We ran MACE-MPA-0 (machine-learned potential) on TiCrCuS4 (#46) and found that its enthalpy of formation is -0.91 eV atom⁻¹.
We ran r²SCAN+SOC on TaTiSi2 (#6) (remark: doubtful: it includes the strain energy of another functional's geometry) and found that its enthalpy of formation is -0.38 eV atom⁻¹.
When AlGaO3 (#160) is calculated with RPBE, the enthalpy of formation is -2.22 eV atom⁻¹.
When magnesium silicon nitride (#166) is calculated with MACE-MPA-0 (machine-learned potential), the enthalpy of formation is -0.95 eV atom⁻¹.
We ran PET-OMat-S (machine-learned potential) on InBGaAl2As5 (#160) and found that its enthalpy of formation is -0.14 eV atom⁻¹.
We ran GGA-PBE on LaCdGe (P-6m2) and found that its enthalpy of formation is -0.56 eV atom⁻¹.
When GaSe (F-43m) is calculated with r²SCAN (remark: doubtful: it includes the strain energy of another functional's geometry), the enthalpy of formation is -0.22 eV atom⁻¹. In experiments on GaSe (phase not stated), the formation enthalpy is -35 kcal/mol (298 K, combustion calorimetry).
We ran GGA-PBE on GaAuTe2 (#166) and found that its enthalpy of formation is -0.12 eV atom⁻¹.
We ran GGA-PBEsol on ordered CaCl0.4Br1.6 (#85) and found that its enthalpy of formation is -2.23 eV atom⁻¹.
When CuGdLaO4 (#63) is calculated with r²SCAN (remark: doubtful: it includes the strain energy of another functional's geometry), the enthalpy of formation is -2.86 eV atom⁻¹.
We ran GGA-PBE on GST-124 (#119) and found that its enthalpy of formation is -0.01 eV atom⁻¹. In experiments on GeSb2Te4 (layered tetradymite-like, R-3m), the formation enthalpy is -79.14 kJ/mol (298 K, silver-saturated, extrapolated from 455-505 K, EMF of galvanic cells).
We ran LAK on InBN2 (R32) (remark: doubtful: it includes the strain energy of another functional's geometry) and found that its enthalpy of formation is -0.24 eV atom⁻¹.
When AgScTe2 (#160) is calculated with LDA (remark: doubtful: it includes the strain energy of another functional's geometry), the enthalpy of formation is -0.76 eV atom⁻¹.
When AuNb3 (#223) is calculated with PET-OMAD-S (machine-learned potential), the enthalpy of formation is -0.14 eV atom⁻¹.
We ran SevenNet-l3i5 (machine-learned potential) on CuGaO2 (P3m1) and found that its enthalpy of formation is -1.04 eV atom⁻¹.
We ran PET-OMAD-S (machine-learned potential) on titanium mononitride (#194) and found that its enthalpy of formation is -1.68 eV atom⁻¹. Experimentally, TiN (cubic, Fm-3m) has a formation enthalpy of -338.1 kJ/mol (298 K).